hydroxylated monoclinic ZrO2(-111) surface (4.5 bridging OH/nm²), surface Zr atom (bonded to 6 O, and to N of the adsorbate; 1.3 Å below the adsorbate-free surface's top heavy atom) beside intact adsorbed SiMe2(NMe2)2, coverage 0.75 per nm²
functional: HSE06 ΔSCF on r2SCAN+rVV10 geometries
remark: its lab check passed, but had no case like this; a bond of the surface opens; less sure for a transition metal in a compound
core-level Zr 3d5/2 binding-energy shift (relative to the substrate's own line): 0.23 eV